Calculated properties

Crystal	Symmetry	System	Method	Result
rhombohedral ordered CoGe0.25Si0.75	R3, rhombohedral	uniaxial strain ∥ [11-20]: -1%	GFN1-xTB (tight binding)	strain-induced change in total energy 0.710 meV/atom; longitudinal stress in uniaxial tension (+) or compression (−) -2.024 GPa
monoclinic W3Ag	P2/m, monoclinic	-	r²SCAN	density of states N(E) averaged over approximately E_F ± 0.2 eV 0.611 states/eV per atom